First-principles data

Mn₃Cu₄Ge₂, thin film exposing the (101̄0) face, ~12 Å thick, indexed on the ordered crystal's axes, outermost Cu replaced by Au by DFT-PBEsol => average DOS within approximately ±0.2 eV of the Fermi level 0.498 states/eV per atom, electron spin polarization in an energy window around EF -14.76 %, highest spin moment of any atom 3.288 μ_B
CrRh8 [I4/mmm] by r2SCAN+rVV10 => average DOS within approximately ±0.2 eV of the Fermi level 0.950 states/eV per atom
ZrTiAg, thin film exposing the (100) face, t ≈ 9 Å, outermost Ag atoms replaced with Li by DFT-HSE06 => average DOS within approximately ±0.2 eV of the Fermi level 0.496 states/eV per atom, electron spin polarization in an energy window around EF 2.13 %, highest spin moment of any atom 1.417 μ_B
BaIr2Sn2 [Fddd], (010) surface, 5.8 Å film by DFT-PBEsol => average DOS within approximately ±0.2 eV of the Fermi level 0.708 states/eV per atom
hexagonal VMoN₂ (112̄0) surface [P6̄m2, #187], film thickness 5.6 Å by r2SCAN+D3(BJ)-ATM => average DOS within approximately ±0.2 eV of the Fermi level 0.662 states/eV per atom
YPd₂Au₈, thin film exposing the (100) face, ~7 Å thick, indexed on the ordered crystal's axes, outermost Au replaced by Li by HISS (remark: doubtful) => average DOS within approximately ±0.2 eV of the Fermi level 0.322 states/eV per atom
Ti4MoBi [C2/m], (010) surface, 6.8 Å film by DFT-HSE06 => average DOS within approximately ±0.2 eV of the Fermi level 0.721 states/eV per atom
LaGa3 [C2/m], (001) surface, 13.9 Å film by r2SCAN+D4 => average DOS within approximately ±0.2 eV of the Fermi level 0.320 states/eV per atom
rhombohedral MgIr₂Zn₆ (112̄0) surface [R3̄m, #166], film thickness 14.6 Å by DFT-r2SCAN => average DOS within approximately ±0.2 eV of the Fermi level 0.308 states/eV per atom
L10 CoNi (110) surface [P4/mmm, #123], film thickness 8.6 Å by DFT-r2SCAN => average DOS within approximately ±0.2 eV of the Fermi level 0.819 states/eV per atom, electron spin polarization in an energy window around EF -67.50 %, highest spin moment of any atom 2.108 μ_B
tetragonal Cr₄Rh₄Ni₅ (110) surface [I4/m, #87], film thickness 19.4 Å by DFT-r2SCAN => average DOS within approximately ±0.2 eV of the Fermi level 1.024 states/eV per atom, electron spin polarization in an energy window around EF 36.89 %, highest spin moment of any atom 3.204 μ_B
trigonal PtCu₄Ga (101̄0) surface [P3̄m1, #164], film thickness 7.2 Å by SG4 => average DOS within approximately ±0.2 eV of the Fermi level 0.399 states/eV per atom
orthorhombic Ca₃Al₂Si₂ (010) surface [Immm, #71], film thickness 4.5 Å by DFT-HSE06 => average DOS within approximately ±0.2 eV of the Fermi level 0.626 states/eV per atom
SrLaCoH6 [F-43m], (110) surface, 10.3 Å film by DFT-r2SCAN => average DOS within approximately ±0.2 eV of the Fermi level 0.187 states/eV per atom, electron spin polarization in an energy window around EF 86.98 %, highest spin moment of any atom 1.353 μ_B
Co2Sb3 [R-3c], (10-11) surface, 5.2 Å film by DFT (LDA) => average DOS within approximately ±0.2 eV of the Fermi level 1.171 states/eV per atom
monoclinic Ni₂Se₃S [C2/m, #12], free-standing 2D crystal, 2 ML by rVV10 => average DOS within approximately ±0.2 eV of the Fermi level 0.546 states/eV per atom
orthorhombic BiSb₃Te₆ (100) surface [Imm2, #44], film thickness 8.7 Å by DFT-PBEsol (remark: doubtful) => average DOS within approximately ±0.2 eV of the Fermi level 0.369 states/eV per atom
rhombohedral Ta₂Mo₅ (0001) surface [R3̄m, #166], film thickness 12.8 Å by HSEsol+SOC => average DOS within approximately ±0.2 eV of the Fermi level 0.447 states/eV per atom
tetragonal Hf₂CrSi₂ (100) surface [P4/mbm, #127], film thickness 16.0 Å by DFT (LDA) => average DOS within approximately ±0.2 eV of the Fermi level 0.584 states/eV per atom, electron spin polarization in an energy window around EF -17.07 %, highest spin moment of any atom 2.198 μ_B
tetragonal Au₇CuAl₂ (100) surface [I4/mmm, #139], film thickness 8.3 Å by WC (remark: doubtful) => average DOS within approximately ±0.2 eV of the Fermi level 0.374 states/eV per atom
VTlF2 [R-3m], (11-20) surface, 8.2 Å film by DFT-r2SCAN (remark: doubtful: the k-mesh, or the interpolation on it, may be too coarse) => average DOS within approximately ±0.2 eV of the Fermi level 0.177 states/eV per atom
Mg₃Zr₄, thin film exposing the (101) face, slab thickness ca. 9 Å, Miller indices {771} in the underlying cubic lattice, In substitution at the outermost Mg positions by DFT-r2SCAN => average DOS within approximately ±0.2 eV of the Fermi level 0.962 states/eV per atom
ScPd, thin film exposing the (110) face, t ≈ 9 Å, outermost Sc atoms replaced with Y by DFT-PBEsol => average DOS within approximately ±0.2 eV of the Fermi level 0.815 states/eV per atom
tetragonal YNi₂Zn₄ [I4/mmm, #139] by DFT-r2SCAN => average DOS within approximately ±0.2 eV of the Fermi level 0.460 states/eV per atom
tetragonal Co₅CuGa₄ (101) surface [P4/mmm, #123], film thickness 11.1 Å by DFT-PBEsol => average DOS within approximately ±0.2 eV of the Fermi level 0.798 states/eV per atom, electron spin polarization in an energy window around EF -40.26 %, highest spin moment of any atom 1.632 μ_B
tetragonal VO [P4/nmm, #129] by HISS => average DOS within approximately ±0.2 eV of the Fermi level 0.436 states/eV per atom, mean magnitude of the group velocity on the Fermi surface 5.549 10⁵ m/s
tetragonal RuPt₂ (001) surface [I4/mmm, #139], film thickness 11.7 Å by HISS => average DOS within approximately ±0.2 eV of the Fermi level 0.829 states/eV per atom
CaZn2Al2 [I4/mmm], (100) surface, 8.2 Å film by DFT-PBEsol (remark: doubtful) => average DOS within approximately ±0.2 eV of the Fermi level 0.454 states/eV per atom
LaYRhCu [F-43m] by OFR2 => average DOS within approximately ±0.2 eV of the Fermi level 0.662 states/eV per atom, mean magnitude of the group velocity on the Fermi surface 5.307 10⁵ m/s
CrPd2Au6 [C2/m], (010) surface, 6.0 Å film by DFT-PBEsol (remark: not the ground state) => average DOS within approximately ±0.2 eV of the Fermi level 0.548 states/eV per atom, highest spin moment of any atom 3.807 μ_B
trigonal TaFeTe₂ [P3m1, #156], free-standing 2D crystal, 1 ML by rVV10 => average DOS within approximately ±0.2 eV of the Fermi level 0.462 states/eV per atom, electron spin polarization in an energy window around EF -64.26 %, highest spin moment of any atom 1.081 μ_B
rhombohedral Mn₂ZnC (112̄0) surface [R3m, #160], film thickness 7.0 Å by DFT-PBEsol => average DOS within approximately ±0.2 eV of the Fermi level 0.665 states/eV per atom, electron spin polarization in an energy window around EF -0.75 %, highest spin moment of any atom 2.454 μ_B